DFT results

Calculations on NdNiIn [P-62m] with DFT (r2SCAN) yield a ρλ figure of merit along the worst transport axis of 22.6 ×10⁻¹⁶ Ω m².